Computed values

bare Mo(110) vs. a-SiO$_{2}$ (4.1 OH/nm²), initial uptake of WCl5 with no inhibitor, gas-phase precursor at a pressure of 10 Pa / transition-state theory on optB88-vdW//r²SCAN+rVV10 (no better than guessing on published processes) (remark: r2SCAN+rVV10 missed its lab check on sticking probabilities; first steps on ideal surfaces, not a film's selectivity; one patch of a glass that a learned potential made; the slab has a lower form; this approach missed its lab check on selectivity; uptake on Mo(110) may be too high) / orders of magnitude by which uptake on Mo(110) is faster than on SiO$_{2}$ at 250 °C: 0.1 / orders of magnitude by which uptake on Mo(110) is faster than on SiO$_{2}$ at 400 °C: 0.7 / orders of magnitude by which uptake on Mo(110) is faster than on SiO$_{2}$ at 550 °C: 1.2